Simulation summary

| Compound | Space group | System | Theory | E$_{RPBE}$(compound) − E$_{RPBE}$(competing-phase mixture) [meV/atom] |
|---|---|---|---|---|
| KVO$_{2}$(OH)$_{2}$ | #19 | compare: mixture | RPBE against the same mixture | 28 |
| iridium silicide Ir$_{3}$Si | #140 | compare: mixture | RPBE against the same mixture | 16 |
| lead molybdenum sulfide PbMo$_{6}$S$_{8}$ | #148 | compare: mixture | RPBE against the same mixture | 41 |
| LaCO | C2/m | compare: mixture | RPBE against the same mixture | 20 |
| actinium aluminum oxide AcAlO$_{3}$ | #221 | compare: mixture | RPBE against the same mixture | -30 |
| lithium zinc gallium oxide LiZn$_{2}$GaO$_{4}$ | #7 | compare: mixture | RPBE against the same mixture | 2 |
| actinium gold silicide Ac$_{3}$Au$_{2}$Si$_{2}$ | #71 | compare: mixture | RPBE against the same mixture | 28 |
| WCoP | Pnma | compare: mixture | RPBE against the same mixture | -10 |